DFT results

## alpha-aluminium oxide [R-3c], complex of an Y dopant on an Al site and a Ga dopant on an Al site (Y_{Al}–Ga_{Al}), charge +1, spin 1/2, about C1 symmetry, nucleus: O with 4 Al at 1.87 to 2.02 Å, 2.43 Å from the atom with the most spin
DD-PBE0 on HSE06 geometries results
¹⁷O A_iso: -20.8 MHz
anisotropic part b of the ¹⁷O hyperfine interaction (A∥ = a_iso + 2b): -20.9 MHz
¹⁷O CQ: -1.01 MHz
Voronoi spin population of the atom: 0.117 electrons

## ordered Hf0.5Zr0.5O2 [Pc], complex of a Ti dopant on a Hf site and a C dopant on an O site (Ti_{Hf}–C_{O}), polar orthorhombic phase, Hf and Zr in alternate (001) planes, charge +1, spin 1/2, on the O site with 2 Hf and 1 Zr at a mean 2.11 Å, about C1 symmetry, nucleus: O with 2 Zr at 2.00 to 2.08 Å and 1 Ti at 2.33 Å, 2.64 Å from the atom with the most spin
DD-PBE0 on HSE06 geometries results
remark: this charge is never the stable one
¹⁷O A_iso: -12.7 MHz
anisotropic part b of the ¹⁷O hyperfine interaction (A∥ = a_iso + 2b): -4.21 MHz
Voronoi spin population of the atom: 0.029 electrons